With GGA-PBEsol, we obtain for Pb at the Cu position (6-fold site) in rhombohedral CaCu4P2 [R-3m, #166] (1/16 substitution) a DOS within ~0.4 eV of E_F of 0.203 states/eV per atom.

Calculations on a neutral Ge vacancy in BaPdGe2 [R-3m] (52-atom cell) with r²SCAN yield a DOS within ~0.4 eV of E_F of 0.338 states/eV per atom.

Calculations on neutral Y on the Rh site (site 2 of 3) in tetragonal La2YRh4Sb3 [P-4m2, #115] (30 atoms per supercell) with r2SCAN+D3(BJ)-ATM yield a DOS within ~0.4 eV of E_F of 0.558 states/eV per atom.

Calculations on hexagonal V2FePt6 [P-62m, #189] with r2SCAN-L (remark: not the ground state) yield a DOS within ~0.4 eV of E_F of 0.828 states/eV per atom, a spin polarisation in the vicinity of the Fermi level of -6.39 % and a maximum atom-resolved spin moment of 2.930 Bohr magnetons.

Calculations on Al2AsSb [C2/m] with HSE12s yield a DOS within ~0.4 eV of E_F of 0.317 states/eV per atom.

With GGA-PBEsol, we obtain for Fe at the Si position in Mn5Si3-type Zr5Si3 [P63/mcm, #193] (1/12 substitution) a DOS within ~0.4 eV of E_F of 0.662 states/eV per atom, a spin polarisation in the vicinity of the Fermi level of -1.07 %, a net spin magnetisation per cell of 1.025 Bohr magnetons and a maximum atom-resolved spin moment of 1.149 Bohr magnetons.

Calculations on Zn at the Ge position in tetragonal HfTaGe [I4/mmm, #139] (1/10 substitution) with r2SCAN+rVV10 yield a DOS within ~0.4 eV of E_F of 0.501 states/eV per atom.

With r2SCAN+SOC, we obtain for Zr substituting for La in La2Zn3Al6 [P31m] (1 in 6) a DOS within ~0.4 eV of E_F of 0.252 states/eV per atom.

Calculations on VTe2 [P-6m2] with rVV10 yield a DOS within ~0.4 eV of E_F of 0.616 states/eV per atom, a spin polarisation in the vicinity of the Fermi level of -11.87 % and a maximum atom-resolved spin moment of 1.012 Bohr magnetons.

With GGA-PBEsol, we obtain for triclinic PtCu2Ni4 [P-1, #2] a DOS within ~0.4 eV of E_F of 1.360 states/eV per atom, a spin polarisation in the vicinity of the Fermi level of -39.92 %, a maximum atom-resolved spin moment of 0.499 Bohr magnetons and a PtNi6–PtCu6 mixing energy (R-3 endmembers as reference) of 28.40 meV per atom.

With HSE06, we obtain for orthorhombic Sc4SnGeO4 [Cmmm, #65] a DOS within ~0.4 eV of E_F of 0.130 states/eV per atom.

Calculations on a neutral Cu vacancy in BaCuO2 [P4/mmm] (32-atom cell) with HSE03 yield a DOS within ~0.4 eV of E_F of 0.130 states/eV per atom.